Simulation summary

Q: What does ωB97M-V/SMD//B3LYP-D4 give for the second intermediate in the aqueous oxidation of the Si-Si bond of Si(SiH3)(OH)2-SiH3 (a cluster model of silicon) by H2O2 (2 further explicit waters, etchant at 1 mol/L, multistep oxidation; at this point: adduct)?
A: The Si-Si WBO (bond to leaving group) is 0.91, the IAO charge on the central Si atom is 1.06 e and the IAO charge on the leaving Si is 0.34 e.

Q: What does optB88-vdW on rev-vdW-DF2 geometries give for an ordered monolayer of the thiol C10H5F17S (R-SH → RS* + H*, R = 1H,1H,2H,2H-perfluorodecyl, H* on a surface anion) on adsorbate-free α-Al2O3(1-102) (coverage 3.08 molecules nm⁻², 3 per surface cell) (remark: not checked against measurements)?
A: The ΔE_rxn per molecule (vs uncoated surface + gas, negative if favourable) is -2.50 eV.

Q: What does TASK give for an O vacancy with added H near the interface of HfO2 on Si(001) (2.7 Å into the amorphous HfO2 from interface 1, the upper (001) face of Si against HfO2) (remark: one site in one model; the passivant doesn't stay bonded at the defect; a nearby site is lower; a lower state of another sort isn't counted; includes a wider rearrangement of the stack; its depth differs with its charge; the same calculation in HSE06 missed its lab check)?
A: The trap energy E_T − E_V for the +3/+1 transition, referenced to the Si valence band is 0.08 eV.

Q: What does BEEF-vdW on rev-vdW-DF2 geometries give for an ordered monolayer of the phosphonic acid C7H9O3P (R-PO(OH)2 → RPO3H* + ½ H2, R = benzyl) on bare Ru(0001) (3.17 molecules per nm², 1 per cell) (remark: this kind of calculation missed its lab check; such changes were mostly too negative)?
A: The work function change upon coating is -1.79 eV.

Q: What does r2SCAN give for B on Ge's site next to interstitial Li in diamond-cubic Ge in Fd-3m (at the measured lattice, charge 0, C3v symmetry, local vibrational mode: the 3rd highest of 4, 2-fold degenerate) (remark: may depend on the cell's size and k-points)?
A: The harmonic isotope shift for ⁷Li → ⁶Li substitution at the defect Li site is 27.0 cm-1.

Task: estimate the DD-r²SCAN result for a defect pair of Ga-site Mn and Ga-site Ca in GaN (gallium nitride) (total spin moment of 3 μB in the 0 charge state and 4 μB in the -1 charge state) (remark: from an extrapolated curve; such barriers missed their lab check, and real ones can be far lower).
Answer: classical hole capture barrier at charge -1 from the configuration coordinate diagram 0.40 eV

Task: estimate the r²SCAN molecular dynamics result for one impact of a neutral 25 eV Ar atom on bare Al(100) (incident along the normal, on a line that passes 1.06 Å from Al at the top and 1.96 Å from Al at the top, slab at 0 K, depths below the host's highest atom, negative above it) (remark: one trajectory, not a mean).
Answer: projectile depth at 1.2 fs -3.72 Å, projectile depth at 7.1 fs -3.07 Å, projectile depth at 13 fs -2.42 Å, projectile depth at 19.1 fs -1.77 Å, projectile depth at 25.8 fs -1.13 Å and projectile depth at 27.3 fs -1.01 Å

Task: estimate the r²SCAN+rVV10 result for La/Mo co-substituted Pca2₁ ZrO2 (La on 6.25% of cation sites, Mo on 3.12% of cation sites) (fully relaxed, one Zr29La2MoO64 SQS, uniform switching through the tetragonal P4_2/nmc structure).
Answer: V/N_cation at the transition state 34.82 Å³ and theoretical energy gap (at the transition state) 2.57 eV

Task: estimate the r2SCAN result for interstitial F at the coincidence interface of B20 CoSi(001) with Ru(0001) (one solute atom per 0.96 nm², matched at 5:15 surface cells, rotated by 11.6°, Ru strained by 2.5% and -1.4%) (remark: not checked against measurements; an idealized interface, with no sites tried inside the Ru; r2SCAN probably overstates its magnetism; may not be fully relaxed; the host has moments that may be an artifact; the interface was relaxed in a higher electronic state; the conductor would break within itself first).
Answer: free surface segregation energy, bulk CoSi interstitial site → CoSi fracture surface (negative when surface-bound) -6.50 eV

Task: estimate the HSE06 result for interstitial H near the Al2SiO5/GaN(0001) interface (0.3 Å into the GaN from interface 2, the N face, (000-1), of GaN against Al2SiO5, bonded to 1 N at charge +1, bonded to 1 Si at charge -1, Fermi level at the VBM of GaN, against H2 molecules) (remark: one site in one model; not checked against measurements).
Answer: formation energy (q = +1) -2.05 eV and formation energy (q = -1) 4.13 eV

Task: estimate the rev-vdW-DF2 result for isolated Ga_ad on θ-TaN(0001) (clean, Ta termination).
Answer: nearest-neighbour distance to Ta at the preferred adsorption site 2.70 Å, z_ad − z_top(clean) at the lowest-energy site 2.07 Å, Bader charge at the preferred adsorption site -0.25 e and adatom local spin magnetic moment, magnitude, by Hirshfeld analysis at the energetically most favorable site 0.00 μB

Task: estimate the r2SCAN result for an In atom (bonded to 4 O and 1 H; to 6 O without the defect; 1.82 Å from the defect) at an O vacancy with one H 3.4 Å away (charge -1; as H on metal; the missing O was bonded to 3 In and 1 Zn; the metals nearest to the vacant site are Ga at 1.6 Å, In at 1.7 Å, In at 2.4 Å, Zn at 3.0 Å and In at 3.6 Å) in amorphous phase of In-Ga-Zn-O with 2:1:1 cation stoichiometry (remark: not checked against measurements; a learned potential made the glass; metals trap two of the electrons, and in HSE06 such forms are almost never as stable as charge +1; without the cell's charged background, about 0.2 eV higher per unit of positive charge; with the core hole its sign may differ).
Answer: initial-state In 1s binding energy relative to the average for indium in the defect-free film 0.19 eV and ΔE_B(In 1s, initial state) with respect to the same site in the defect-free cell 0.23 eV

Q: What does r2SCAN give for an O atom (bonded to 4 In; 2.46 Å from the defect) at an O vacancy holding two H (charge 0; as two H on metals; the missing O was bonded to 4 In; nearest metals In at 2.1 Å, In at 2.2 Å, In at 2.4 Å, In at 2.9 Å and In at 3.9 Å) in In2O3 (amorphous) (remark: not checked against measurements; a learned potential made the glass; with the core hole its sign may differ)?
A: The initial-state O 1s binding energy relative to the average for oxygen in the defect-free film is 0.08 eV and the ΔE_B(O 1s, initial state) with respect to the same site in the defect-free cell is -0.41 eV.

Q: What does r²SCAN with semicore states give for a Ga atom (bonded to 4 O at 1.85 to 1.91 Å) in amorphous ternary oxide containing gallium and zinc in a mole ratio of 5 to 1 (non-defective cell, melt-quench realization 6) (remark: such values missed their lab check; a learned potential made the glass)?
A: The quadrupole interaction constant C_Q of the ⁷¹Ga nucleus is -19.3 MHz.

Q: What does ωB97M-V/SMD//B3LYP-D4 give for aq. HO2⁻ oxidation of Si(OH)3-Ge(SiH3)3 (Si-Ge bond, cluster model for SiGe) (multistep oxidation in 1 M etchant with 3 extra explicit solvent waters) (remark: this method missed its lab check; another path, with a much lower barrier, may be taken instead; ωB97M-V's barriers for Ge and SiGe are far above those from measured etch rates)?
A: The gas-phase electronic energy component of the Gibbs free energy of activation at 25 °C is 68.8 kJ mol⁻¹, the continuum solvation contribution to the Gibbs energy of activation at 25 °C is -24.3 kJ mol⁻¹, the zero-point energy contribution to the Gibbs free energy of activation at 25 °C is -1.7 kJ mol⁻¹, the thermal enthalpy component of the free energy barrier at 25 °C is -1.4 kJ mol⁻¹ and the activation entropy term −TΔS‡ at 25 °C is 5.6 kJ mol⁻¹.

Task: estimate the r²SCAN+rVV10 result for P21/c HfO2 with N and H substituting for 3.12% and 3.12% of the anions respectively (unstrained Hf32O60N2H2 supercell) (remark: not checked against measurements).
Answer: relative energy with respect to the ferroelectric Pca2_1 phase -61.3 meV per formula unit

Q: What does r2SCAN give for an O atom (bonded to 3 Ga; 3.90 Å from the defect) at interstitial H (charge -1; as H on metal; nearest metals Ga at 1.6 Å, Ga at 2.5 Å, Ga at 3.0 Å, Ga at 3.2 Å and Ga at 3.3 Å) in amorphous Ga2O3 (remark: such values missed their lab check; a learned potential made the glass; usually not the lowest form at this charge; includes a lasting rearrangement of the glass)?
A: The ¹⁷O QCC (C_Q) is 6.34 MHz and the EFG asymmetry parameter η is 0.43.

Task: estimate the ωB97M-V/SMD//B3LYP-D4 result for Si(NH2)2(OH)-NH2 + HO2⁻ (O-O intact) in aqueous solution, Si-N bond cleavage (silicon nitride cluster model) (3 additional explicit water molecules, 1 M etchant, associative mechanism) (remark: this method missed its lab check).
Answer: electronic energy of the pre-reaction complex with respect to the separated reactants -57.6 kJ mol⁻¹, electronic energy of the first transition state (Si-O bond formation) relative to the separated reactants -23.4 kJ mol⁻¹, electronic energy of formation of the first intermediate (adduct) from the isolated reactants -49.6 kJ mol⁻¹, electronic energy of the second transition state (hydrogen transfer) with respect to the isolated reactants -28.8 kJ mol⁻¹, electronic energy of the second intermediate (adduct) relative to the isolated reactants -70.2 kJ mol⁻¹ and electronic energy ΔE of the third TS (transfer of H) measured from the isolated reactants -52.8 kJ mol⁻¹

Task: estimate the r²SCAN+rVV10 result for the band of the skeletal bend at CH bonded to two C and Ru (mixed with the C-C stretch of CH bonded to two C and Ru; the highest in wavenumber of 3 such; one mode per cell) at the reacting site after the step Ru(EtCp)2 → C14H17Ru* + H* (Ru(EtCp)2 dissociates at a C-H bond of an ethyl's CH3) on Ir(111), with a quarter layer of O in fcc hollows (2×2) (1.0 nm² cell) (remark: such values missed their lab check in r2SCAN+rVV10; the product may have lower forms).
Answer: ω_harm 908 cm-1

Q: What does PBE0-D3(BJ)//ωB97X-D3(BJ) give for the gas-phase dissociative electron attachment e⁻ + YH(NMe2)2 → Y(NMe2)2⁻ + H (remark: not checked against measurements)?
A: The thermochemical threshold at 0 K is 2.29 eV.

Q: What does HISS give for C_i near the Al2O3/4H-SiC(0001) interface (3.1 Å into the amorphous Al2O3 from interface 1, the Si face, (0001), of 4H-SiC against Al2O3, bonded to 1 Al + 2 O at charge +2, bonded to 4 Al at charge -4) (remark: one site in one model; includes a wider rearrangement of the stack; the defect moves or rebonds away from this site; not converged with the cell's size; its depth differs with its charge; the same calculation in HSE06 missed its lab check)?
A: The effective correlation energy U for defect charge q = -3 is 1.05 eV.

Q: What does HSE06 give for Al on Y's site next to interstitial H in cubic Y2O3 in Ia-3 (charge 0, spin 1/2, on the Y site with 6 O at a mean 2.28 Å, about C1 symmetry, nucleus: O with 4 Y at 2.25 to 2.29 Å, 2.59 Å from the atom with the most spin) (remark: this charge is never the stable one)?
A: The ¹⁷O isotropic hyperfine coupling constant is -11.8 MHz, the anisotropic ¹⁷O hyperfine coupling constant b (A∥ = a + 2b) is -6.41 MHz, the ¹⁷O quadrupole coupling constant is -0.81 MHz, the EFG asymmetry parameter η is 0.25, the net spin within the atom's Voronoi cell is 0.036 electrons and the integrated s spin density inside the atomic PAW sphere is 0.002 electrons.

Task: estimate the binary-encounter-Bethe (BEB) theory on G0W0 levels//ωB97X-D3(BJ) result for gaseous Ir(C5Me5) (name: (pentamethylcyclopentadienyl)iridium) (remark: not checked against measurements; a ground state's spin is unsure).
Answer: total electron impact ionisation cross-section at 8 eV 1.19 Å², total electron impact ionisation cross-section at 10 eV 3.23 Å², total electron impact ionisation cross-section at 12 eV 5.39 Å², total electron impact ionisation cross-section at 15 eV 9.41 Å², total electron impact ionisation cross-section at 20 eV 17.3 Å² and total electron impact ionisation cross-section at 30 eV 27.8 Å²

Task: estimate the r²SCAN with semicore states result for a Ga atom (bonded to 4 O at 1.83 to 1.85 Å) in amorphous ternary oxide containing gallium and zinc in a mole ratio of 1 to 1 (non-defective cell, melt-quench realization 5) (remark: such values missed their lab check; a learned potential made the glass).
Answer: quadrupole interaction constant C_Q of the ⁷¹Ga nucleus -12.3 MHz

Task: estimate the r²SCAN with HSE06 band edges result for Ge-site Ag in alpha-quartz germanium dioxide in P3_121 (at the chemical-potential limit giving the lowest formation energy, Δμ(Ag) = 0 eV, Δμ(Ge) = -3.08 eV (elemental references)) (remark: not converged with the cell's size; not checked against measurements).
Answer: defect formation energy of the +3 charge state for E_F at the valence band edge 0.18 eV and defect formation energy of the +2 charge state for E_F at the valence band edge 1.84 eV

Task: estimate the harmonic transition-state theory on rev-vdW-DF2 result for SiH3N(CH3)2* splitting into N(CH3)2* and SiH3* on the (111) facet of C54-TiSi2, Si-terminated, with 5.9 I per nm² preadsorbed (surface cell area 1.36 nm²) (remark: this method missed its lab check on clean surfaces' barriers; the layer has a lower arrangement that the search missed; the surface itself rearranges; any barrier to entering the layer is left out; may be too fast, as any rise to the separated fragments isn't counted).
Answer: log10 of the reactive sticking probability at 300 °C, assuming no blocking by the layer -7.5

Task: estimate the PBEsol on r²SCAN geometries result for an Sn atom inserted into amorphous Ta2N (relaxation started from the biggest holes in the network, averaged over sites) (remark: the same calculation in r2SCAN missed its lab check; a learned potential made the glass; an estimate, as the glass settled further at some sites; single hops understate the barrier to diffusion).
Answer: solution energy at the transition state of the lowest-barrier hop (bulk Sn reference) 3.13 eV

Q: What does PBEsol on r²SCAN geometries give for Ge at an interstitial site in MoP (molybdenum phosphide) in P-6m2 (remark: not checked against measurements; it pushes an atom of P off its site)?
A: The solution energy of Ge relative to bulk Ge is 5.72 eV.

Q: What does HSE06 on r²SCAN geometries give for an O atom (bonded to 4 Zn; 2.87 Å from the defect) at an O vacancy holding two H (charge +2; as one H on metal and a hydroxyl; the missing O was bonded to 1 Ga and 3 Zn; nearest metals Zn at 1.9 Å, Zn at 2.0 Å, Zn at 2.3 Å, Ga at 3.1 Å and Zn at 3.4 Å) in amorphous phase of In-Ga-Zn-O with 2:1:3 cation stoichiometry (remark: such values missed their lab check; a learned potential made the glass)?
A: The ¹⁷O QCC (C_Q) is 2.90 MHz.

Q: What does r2SCAN give for a struck W lattice atom in WSe2 (tungsten diselenide) (2H, bonded to 6 Se, 150-atom periodic cell, 0 K, lattice optimised with r2SCAN+rVV10, PKA direction about 3° off the backward extension of a bond, 42° from the closest bond, 47° off the c axis, path 1.4 Å from the Se atom lying 3.9 Å ahead, E_R = 24.8 eV (single run)) (remark: not checked against measurements; run without spin, though a magnetic state lies lower)?
A: The stored energy of the relaxed damage is 9.78 eV.

Task: estimate the r2SCAN result for fcc Rh Σ11 (113)[1-10] symmetric tilt grain boundary containing V solute (1 solute atom per 0.84 nm²) (remark: not checked against measurements).
Answer: FS segregation energy with the solute in its most stable site on either fracture surface, substitutional site in bulk Rh as zero (negative = bound) -0.12 eV

Task: estimate the HSE06 result for interstitial Li in B4C in Cm.
Answer: nearest-neighbour Li–C distance, charge state +1 1.96 Å